Simulation summary

At the GGA-PBEsol level, the band of the O-H stretch of weakly hydrogen-bonded OH bonded to Si (the higher in wavenumber of 2 such; 3 modes per cell) at the reacting site before the step O-H* + MoOCl4 → O-MoOCl3* + HCl on α-cristobalite SiO2(101) with 4.9 single silanols per nm² (1.6 nm² cell) (remark: not checked against measurements) shows an IIR per cell (E ⊥ surface) of 3.2 km/mol.